DFT-r2SCAN gives a neutral As-on-P antisite (next to 4 Al) in In2Al3P2As3 [Imm2] (30-atom cell) an average outward relaxation of the first-neighbor shell around the defect of 0.061 Å and a displacement d_max of the most displaced host atom of 0.062 Å.
DFT-r2SCAN predicts that a neutral Pd vacancy in ScPdAuAg [I-4m2] (32-atom cell) has an average outward relaxation of the first-neighbor shell around the defect of -0.022 Å and a displacement d_max of the most displaced host atom of 0.044 Å.
DFT-r2SCAN gives a neutral germanium vacancy in Al4AuCaGe2 [R-3m, #166] (32-atom supercell) an average outward relaxation of the first-neighbor shell around the defect of -0.056 Å and a displacement d_max of the most displaced host atom of 0.265 Å.
DFT-r2SCAN predicts that a neutral tungsten vacancy (next to 4 Mo and 4 W) in ordered W0.75Mo0.25 [P4/mmm, #123] (32-atom supercell) has an average outward relaxation of the first-neighbor shell around the defect of -0.019 Å and a displacement d_max of the most displaced host atom of 0.028 Å.
DFT-HSE06 gives a neutral oxygen vacancy (site 3 of 3) in ordered Hf0.75Zr0.25O2 [C2/m, #12] (36-atom supercell) an average outward relaxation of the first-neighbor shell around the defect of -0.011 Å and a displacement d_max of the most displaced host atom of 0.058 Å.
DFT-r2SCAN gives a neutral germanium vacancy (site 8 of 9) in ordered Sn0.0625Ge0.5625Si0.375 [R3m, #160] (48-atom supercell) an average outward relaxation of the first-neighbor shell around the defect of -0.309 Å and a displacement d_max of the most displaced host atom of 0.367 Å.
DFT-r2SCAN gives a neutral As-on-Nb antisite (site 1 of 6) in TaNb3AsP3 [Cm] (32-atom cell) an average outward relaxation of the first-neighbor shell around the defect of 0.066 Å and a displacement d_max of the most displaced host atom of 0.171 Å.
DFT-r2SCAN predicts that a neutral Nb vacancy in TaNbN2 [P-3m1] (36-atom cell) has an average outward relaxation of the first-neighbor shell around the defect of 0.057 Å and a displacement d_max of the most displaced host atom of 0.155 Å.